Computed values

decomposition of adsorbed C2H5 to adsorbed CH3 and adsorbed CH2 on the Mo(321) surface
functional: harmonic transition-state theory on RPBE//rev-vdW-DF2
log10 of the forward rate constant in s⁻¹ (200 °C): -1.4
log10 of the forward rate constant in s⁻¹ (300 °C): 1.2
log10 of the forward rate constant in s⁻¹ (400 °C): 3.0
log10 of the backward rate constant in s⁻¹ (300 °C, per site at unit coverages): -2.0

the reaction Ru(EtCp)(dmpd)* → Ru(CH3C(CH)CHC(CH2)CH3)(EtCp)* + H* on Ru(0001) precovered with 7.5 O per nm², 1.59 nm² cell, dmpd: 2,4-dimethylpentadienyl
functional: harmonic transition-state theory on rev-vdW-DF2
remark: this method missed its lab check on clean surfaces' barriers; may be too fast, as any rise to the separated fragments isn't counted
log10 of the forward rate constant in s⁻¹ (200 °C): 8.6
log10 of the forward rate constant in s⁻¹ (300 °C): 9.4
log10 of the forward rate constant in s⁻¹ (400 °C): 10.0